First-principles data

Experimentally, bulk GaSb (F-43m) has a band gap of 0.67 eV (298 K).
Task: estimate the hybrid DFT (HSE06) result for the gallium(III) antimonide(110) surface (13.2 Å film).
Answer: theoretical E_gap 0.95 eV

Q: What does DFT (PBE) give for hafnium zirconate (Pc)?
A: The a-axis lattice constant is 5.166 angstrom, the b-axis length is 5.217 angstrom and the c-axis lattice parameter is 5.352 angstrom.

Task: estimate the DFT (PBE) result for the P1 Pb1 Se1 Y1(110) surface (P4/mmm) (11.8 Å film).
Answer: ionization energy 3.44 eV

Task: estimate the HSE06@PBE result for the Cd2 I1 P1(11-20) surface (R3m) (6.5 Å film).
Answer: ionization energy 5.88 eV

Task: estimate the DFT (PBE) result for a neutral H interstitial in In4Te5S (Cm) (30-atom cell, from the pure elements) (remark: doubtful: it includes the strain energy of another functional's geometry).
Answer: formation enthalpy 0.15 eV

Task: estimate the PET-OMat-S (machine-learned potential) result for the (11-20) surface of Hf3Zr (P-6m2) (4.8 Å film).
Answer: surface energy 1.68 J m⁻²

Q: What does DFT (PBEsol) give for the FeSi-type cobalt monosilicide(001) surface (6.6 Å film)?
A: The surface energy is 2.24 J m⁻².

Q: What does DFT (PBE) give for a substitutional Au impurity at the Hg site in Hg1 Se2 Zn1 (R3m) (1 in 7)?
A: The a-axis lattice constant is 4.204 angstrom, the c-axis lattice parameter is 20.96 angstrom, the avg. dopant–NN distance (4 neighbors) is 2.580 angstrom and the volume change per atom is -1.238 %.

Task: estimate the DFT (PBEsol) result for a substitutional Cu impurity at the Ni site in ε-FeSi-type nickel monosilicide (6.25% Cu).
Answer: DOS near EF (about ±0.4 eV) 0.381 states/eV per atom

Q: What does PET-MAD-S 1.6 (machine-learned potential) give for a neutral H interstitial in WC-type TaC (P-6m2) (36-atom cell, Ta-rich)?
A: The formation enthalpy is -0.45 eV.

Q: What does RPBE give for the Mo1 Si4 W1(010) surface (Cmmm) (11.7 Å film) (remark: doubtful: it includes the strain energy of another functional's geometry)?
A: The surface energy is 2.33 J m⁻².

Q: What does r2SCAN+rVV10 give for a substitutional B impurity at the N site (next to 6 Zr) in C1 Hf2 N3 Zr2 (R3m) (1 in 12)?
A: The DOS near EF (about ±0.4 eV) is 0.266 states/eV per atom.